DFT results

Task: estimate the DFT (r2SCAN) result for an In atom (bonded to 5 O; 3.99 Å from the defect) at an O vacancy (charge 0; the missing O was bonded to 2 In and 1 Zn; nearest metals Zn at 1.7 Å, In at 1.8 Å, In at 2.3 Å, Ga at 3.2 Å and Ga at 3.2 Å) in a-InGaZnO₄ obtained at a quenching rate of 270 K ps⁻¹ (remark: such values missed their lab check, which had only other elements; a learned potential made the glass).
Answer: indium-115 quadrupolar coupling C_Q 202 MHz and electric field gradient asymmetry parameter 0.69